First-principles data

Within DFT-PBE, Hf2ZrCN2 in Imm2 is found to have a density of states N(E) averaged over approximately EF ± 0.2 eV of 0.268 states/eV per atom.

Within DFT-PBEsol, HfZr3O8 in P-4m2 ((001) in-plane biaxial strain of -0.75%) is found to have an atomic volume of 10.9 Å3/atom.